First-principles data

* Hf₇W₆O₃₀ in No. 143: DFT-PBEsol (remark: doubtful: two programs disagree under PBEsol) formation energy -2.74 eV per atom
* PbSi₆C₃Ge₄ in No. 160: DFT-PBEsol density of states N(E) averaged over approximately EF ± 0.4 eV 0.126 states/eV per atom
* Cr₅Al₂C₃ in No. 166: DFT-PBEsol mean atomic volume 10.3 Å^3/atom
* KBaAs in No. 216, on the lattice of KBaSb: DFT-HSE06 effective mass of electrons 0.22 m_0
* C₂₄H₁₅F₆O₈AsS₈ in No. 2: r2SCAN+D3(BJ) calculated minimum direct energy gap 0.175 eV
* Ag₇Tl in No. 225: DFT-PBEsol (remark: doubtful: the k-mesh, or the interpolation on it, may be too coarse) density of states N(E) averaged over approximately EF ± 0.2 eV 0.217 states/eV per atom
* NbMoMgC in P-3m1: r2SCAN+SOC density of states N(E) averaged over approximately EF ± 0.2 eV 0.612 states/eV per atom
* WAlO4 in Cm: SCAN (remark: doubtful: it includes the strain energy of another functional's geometry) formation energy -2.59 eV per atom